| Compound | Space group | System | Method | Density of states within about 0.4 eV of the Fermi level [states/eV per atom] | Spin polarisation near the Fermi level [%] | Net spin moment of the cell [μB] | Largest spin moment on one atom [μB] |
|---|---|---|---|---|---|---|---|
| Co4Ni3Cu3 | P3m1 | Al substituting for Co (site 3 of 4), 8.33% Al | v2-sregTM | 0.929 | -59.78 | 22.31 | 1.730 |